{"compound": "BaBr2CN2Sr", "space_group": "No. 8", "method": "DFT-r2SCAN", "calculated band gap [eV]": 4.39}
{"compound": "In4Ga5", "space_group": "I4/mmm", "method": "DFT-r2SCAN", "reflectance (450 nm) [%]": 91, "reflectance (550 nm) [%]": 91, "reflectance (633 nm) [%]": 90, "reflectance (650 nm) [%]": 90}
{"compound": "BaCr2FeO8", "space_group": "No. 12", "method": "DFT-HSE06", "calculated least direct gap [eV]": 1.14}
{"compound": "CuSc6Se2", "space_group": "No. 189", "method": "DFT-r2SCAN", "unscreened plasma energy of free electrons [eV]": 2.39, "least unscreened plasma energy over polarisations [eV]": 1.34, "lowest plasmon [eV]": 10.14, "plasmonic quality −ε1/ε2 at 633 nm": 0.05, "sunlight absorbed by an opaque piece [%]": 48, "daylight through a 10 nm film [%]": 32}
{"compound": "Cu2MgSnSe4", "space_group": "I-4", "method": "r2SCAN+SOC", "valence split off energy [eV]": 0.12, "valence spin splitting [meV]": 0.00, "conduction spin splitting [meV]": 0.00, "conduction spin splitting coefficient α [eV Å]": 0.09}
{"compound": "Sc2MoRh5B2", "space_group": "P4/mbm", "method": "DFT-r2SCAN", "colour CIELAB (L*)": 76, "colour CIELAB (a*)": 1, "colour CIELAB (b*)": -3, "colour CIELAB (C*)": 3}
{"compound": "AlCrUO6", "space_group": "P-31c", "method": "r2SCAN+U", "energy of formation [eV per atom]": -3.00}
{"compound": "CrMn2Ru3", "space_group": "No. 15", "method": "DFT-r2SCAN", "energy of formation [eV per atom]": 0.02}
{"compound": "Ba5In2Sn", "space_group": "No. 140", "method": "DFT-r2SCAN", "electrons per atom (filled shells, Ba 5p)": 6.0, "band centre from the Fermi level (filled shells, Ba 5p) [eV]": -14.32, "electrons per atom (filled shells, In 5s)": 1.5, "band centre from the Fermi level (filled shells, In 5s) [eV]": -5.01, "electrons per atom (filled shells, In 5p)": 3.1, "band centre from the Fermi level (filled shells, In 5p) [eV]": -0.97}
{"compound": "AuCuSb2", "space_group": "No. 38", "method": "DFT-r2SCAN", "elastic constant (C11) [GPa]": 120, "elastic constant (C12) [GPa]": 72.2, "elastic constant (C13) [GPa]": 39.1, "elastic constant (C22) [GPa]": 108, "elastic constant (C23) [GPa]": 60.0, "elastic constant (C33) [GPa]": 72.6}
{"compound": "K2WBr4F2", "space_group": "C2/m", "method": "r2SCAN+U+rVV10", "distance to the next valence band of its spin [eV]": 0.53}
{"compound": "O2Rb2Sn", "space_group": "No. 19", "method": "DFT-r2SCAN", "nearest neighbours (Sn–O) [Å]": 2.00, "nearest neighbours (Rb–O) [Å]": 2.81}